DFT-LDA gives Ag2CdZn3AlGaS8 (space group P1) a hole mass (harmonic mean over directions) of 0.487 m_e.
hybrid DFT (HSE06) predicts that Cs₄GaI₅ (space group I4) (remark: doubtful) has a hole mass (harmonic mean over directions) of 3.035 m_e.